formula & symmetry & theory & remark & energy of formation [eV/atom] \\
\hline
tetragonal Li$_{8}$Ge & #139 & hybrid DFT (HSE06) & doubtful: it includes the strain energy of another functional's geometry & -0.14 \\
Pb5MgSe3Te3 & P3m1 & hybrid DFT (HSE06) & - & -0.62 \\